DFT results

We ran PBEsol on Au_Si (10-fold site) in Ta5Si3 [Fmmm, no. 69] (1 in 12) and found that its N(E) within ~0.4 eV of EF is 0.323 states/eV per atom.
When Sc_Mo in Ba2MoCrO6 [Fm-3m, no. 225] (1 in 4) is calculated with PBEsol+DMFT, the largest paramagnetic-state d-shell local moment at long times is 2.834 μ_B and the largest instantaneous d-shell moment m_inst is 3.012 μ_B.